Calculated properties

formula  symmetry  case  method  remark  result  observed
rhombohedral AcGaO$_{3}$  R$\bar{3}$c  -  r2SCAN  -  magnetic moment 0.0 μB/atom  -
cubic Be$_{5}$Al$_{3}$B$_{4}$  P$\bar{4}$3m  -  r2SCAN  -  ρ$_{calc}$ 2.43 g/cc; E$_{hull}$ (compound itself excluded from the hull) 26 meV atom⁻¹; E$_{coh}$ per atom 4.60 eV/atom; DOS at E$_{F}$ 0.13 per eV per atom  -
tetragonal Hf$_{2}$ZrMoO  P4/mmm  -  r2SCAN  -  enthalpy of formation -1.2 eV/atom  -
B2PN  I-42d  -  r2SCAN  -  bulk modulus K 242 GPa  -
chalcopyrite MgSiN$_{2}$  -  -  r2SCAN  -  enthalpy of formation -1.3 eV/atom  -
Nd3ScBi5  P63/mcm  -  r2SCAN+rVV10  -  volume per atom 29 Å3/atom  -
hexagonal ScBeSi  P6$_{3}$/mmc  -  PBEsol  -  resistivity of a square wire of width 8 nm at 300 K 29.1 micro-ohm cm  -
hexagonal BiTa$_{7}$O$_{19}$  P$\bar{6}$c2  -  HSE06  -  enthalpy of formation -2.8 eV/atom  -
tetragonal LaAsO$_{4}$  I4$_{1}$/amd  -  HSE06  -  calculated E$_{g}$^dir 6.19 eV; calculated SOC-corrected band gap 6.16 eV; ρ$_{calc}$ 5.15 g/cc; E$_{hull}$ (compound itself excluded from the hull) -169 meV atom⁻¹  -
rhombohedral BS  R$\bar{3}$  -  HSE06  -  calculated E$_{g}$^dir 4.40 eV  -
KAl3SnP4  P3m1  (11-21) surface  r2SCAN+rVV10  may be polar  surface energy 0.9 J m-2  -
hexagonal Ca$_{2}$Pb$_{3}$Si$_{3}$O$_{11}$  P$\bar{6}$  -  r2SCAN  -  calculated E$_{g}$^dir 3.57 eV  -
GaAl3S6  Pc  -  HSE06  -  calculated E$_{g}$^dir 3.66 eV  -
monoclinic Tl$_{5}$SrTiTaSe$_{8}$  P2  -  r2SCAN+rVV10  -  magnetic moment 0.0 μB/atom  -
hexagonal ordered Ta$_{0.5}$Nb$_{0.5}$N  P$\bar{6}$m2  -  r2SCAN  -  majority-minus-minority spin polarisation of the current 0.00 %; min. plasma freq. over all directions 0.89 eV; maximum plasma frequency over all directions 1.17 eV; ρ$_{0λ}$ 172.5 10⁻¹⁶ Ω m²; minimum ρλ over the transport axes 147.9 10⁻¹⁶ Ω m²; resistivity times electron mean free path along the axis where the product is largest 258.5 10⁻¹⁶ Ω m²  -
alpha-NbO2  I41/a  -  r2SCAN, Reuss's bound at 300 K  -  Reuss bulk modulus K$_{R}$ at 300 K (r2SCAN) 231.5 GPa  bulk modulus 235.42 GPa (tetragonal, 296 K, adiabatic, Hill average from single-crystal constants, ultrasonic pulse)
trigonal Ag$_{2}$RhIrS$_{4}$  P$\bar{3}$m1  -  HSE06  -  calculated E$_{gap}$ 1.8 eV  -
cubic Fe$_{3}$Pd  Fm$\bar{3}$m  -  PBEsol  -  average phonon-limited current spin polarization 95 %; maximum current spin polarization in any direction (electron–phonon scattering only) 95 %; magnitude of the mean phonon-limited current spin polarization 95 %; intrinsic (phonon-limited) resistivity along the easy transport direction at 300 K 4.18 micro-ohm cm  -
Cd2AsBr  Pmc21  -  HSE06  -  calculated E$_{gap}$ 1.7 eV  -
monoclinic La$_{2}$MgHfO$_{6}$  P2$_{1}$/c  -  HSE06  -  calculated E$_{g}$^dir 6.18 eV  -
HfSn2S4  C2/m  (20-1) surface  r2SCAN+rVV10  -  surface energy 0.2 J m-2  -
rhombohedral In$_{3}$HfO$_{6}$  R$\bar{3}$  (11$\bar{2}$0) surface plane  r2SCAN  -  workfunction 3.9 eV  -
orthorhombic Mo$_{3}$Tc$_{2}$Si$_{3}$  Ibam  -  r2SCAN  -  calculated E$_{gap}$ 0.0 eV  -
monoclinic TlPF$_{6}$  C2/c  -  r2SCAN+rVV10  -  ρ$_{calc}$ 5.12 g/cc; E$_{hull}$ (compound itself excluded from the hull) -141 meV atom⁻¹; E$_{coh}$ per atom 4.11 eV/atom  TlPF6 (cubic, Fm-3m): density 4.6 g/cm³
tetragonal YBiZrO$_{4}$Cl$_{2}$  I4mm  -  HSE06 with spin-orbit coupling  -  proportion of conduction band edge spin polarization along one axis, HSE06 hybrid functional 50 %; CB-edge spin splitting Δ$_{c}$ from HSE06 41 meV; energy gap E$_{g}$ from the HSE06 hybrid functional with spin–orbit interaction 3.63 eV; VBM spin splitting (HSE06) 16 meV; linear-in-k spin-splitting parameter of the conduction band edge from HSE06 0.64 eV Å; overall single-axis fraction of the CBM spin texture (HSE06) 50 %  -
hexagonal MoBe$_{2}$C$_{2}$  P6$_{3}$/mmc  -  r2SCAN  -  enthalpy of formation -0.2 eV/atom  -
BaB3C12N3H  P-6  -  r2SCAN  -  ρ$_{calc}$ 2.98 g/cc; E$_{hull}$ (compound itself excluded from the hull) 1 meV atom⁻¹; E$_{coh}$ per atom 6.92 eV/atom; DOS at E$_{F}$ 0.10 per eV per atom  -
Sr6NiIn2  P-62m  -  PBEsol  -  calculated E$_{gap}$ 0.0 eV  -
orthorhombic BaPrAuS$_{3}$  Cmcm  -  an independent-particle absorption spectrum (r2SCAN+rVV10, shifted to HSE06's gap)  4f levels left out  calculated energy of the absorption threshold above the fundamental gap 0.34 eV; birefringence at 589 nm 0.093; index of refraction at 589 nm 2.76  -
rhombohedral Pb$_{3}$Sb$_{4}$O$_{9}$  R3  -  r2SCAN  -  volume per atom 21 Å3/atom  -
tetragonal Na$_{7}$As  P4/mmm  -  r2SCAN  -  volume per atom 30 Å3/atom  -
cubic GaAl$_{3}$  Pm$\bar{3}$m  spin-orbit: if heavy  r2SCAN with the coupling to phonons  -  Sommerfeld coefficient γ (r2SCAN, SOC-corrected where applicable) 5.37 mJ/(mol K²)  -